Calculated properties

ZnMnSe2 (No. 160) was studied in DFT (r2SCAN), where its ratio of bulk to shear moduli (K/G) equals 2.75, its vl equals 4.22 km s⁻¹, its S-wave velocity VS equals 2.09 km s⁻¹, its average speed of sound equals 2.34 km s⁻¹, its Debye temperature equals 242 K and its theoretical minimum κL equals 0.56 W m⁻¹ K⁻¹.

Within DFT (r2SCAN), SrZn3Sn3 (R-3m) is found to have a Vzz at the Sr nucleus of -2.57 ×10²¹ V/m², a ηQ(Sr) of 0.00, a modulus of the strontium nuclear quadrupole coupling e²Qq/h of 19.0 MHz, a Sr NQR frequency ν_NQR (highest line) of 3.16 MHz, a Vzz at the Zn nucleus of -2.48 ×10²¹ V/m² and a ηQ(Zn) of 0.34.

Within DFT (r2SCAN), Hf3FeB7 (Cmcm) is found to have a ⟨q_Bader⟩(Hf) of 1.69 e, a ⟨q_Bader⟩(Fe) of 0.39 e and a ⟨q_Bader⟩(B) of -0.78 e.

La2W2N5 (No. 123) was studied in DFT (r2SCAN), where its computed band gap Eg equals 0.00 eV.

Na2MgZnSb2 (No. 72) was studied in hybrid DFT (HSE06), where its computed band gap Eg equals 0.97 eV.

Within DFT (r2SCAN), Hf7As2P2 (No. 44) is found to have an average Bader volume of Hf of 16.5 Å³, an average Bader volume of As of 23.6 Å³ and an average Bader volume of P of 21.2 Å³.

Within r²SCAN+rVV10, CuAl2Br8 (No. 12) is found to have a volume per atom of 30.3 A^3/atom.

Mn3Pd12Te (No. 123) was studied in DFT (r2SCAN), where its tellurium 5p occupation number per atom equals 3.8 and its tellurium 5p band centre (filled states only, Fermi level at zero) equals -5.42 eV.

Ti3NbGa2C2 (No. 156) was studied in DFT (r2SCAN), where its formation energy from the elements equals -0.81 eV atom⁻¹.

Zr3Ni5 (No. 63) was studied in DFT (r2SCAN), where its formation energy from the elements equals -0.41 eV atom⁻¹.

Within r²SCAN+U, MnFe3O5 (Cmcm) is found to have a ratio of bulk to shear moduli (K/G) of 2.86, a vl of 7.02 km s⁻¹, a S-wave velocity VS of 3.43 km s⁻¹, an average speed of sound of 3.85 km s⁻¹, a Debye temperature of 528 K and a theoretical minimum κL of 1.6 W m⁻¹ K⁻¹.

Within r²SCAN+rVV10, CsUH2Br8 (No. 2) is found to have a volume per atom of 31.0 A^3/atom.

C13H12CrO5 (No. 2) was studied in r²SCAN+rVV10 shifted to the HSE06 gap, where its refractive index n at 43° from [010] (λ = 589 nm) equals 1.84, its refractive index n at 51° from [010] (λ = 589 nm) equals 1.86 and its index of refraction at 589 nm along a principal axis tilted 46° from a equals 1.97.

Within DFT (r2SCAN), YCm4N5 (No. 87) is found to have an yttrium 4d occupation number per atom of 1.4, an yttrium 4d band centre (filled states only, Fermi level at zero) of -2.76 eV, a Cm 6d orbital occupancy per atom of 1.5, a centroid of the occupied Cm 6d PDOS (EF = 0) of -2.88 eV, a Cm 5f orbital occupancy per atom of 7.1 and a centroid of the occupied Cm 5f PDOS (EF = 0) of -2.68 eV.

Within r²SCAN+rVV10, C10H7N3 (No. 2) is found to have an electron band mass of 7.30 m0.

Within DFT (r2SCAN), Y4Pd3Cu (No. 25) is found to have a ⟨q_Bader⟩(Y) of 1.62 e, a ⟨q_Bader⟩(Pd) of -1.71 e and a ⟨q_Bader⟩(Cu) of -1.34 e.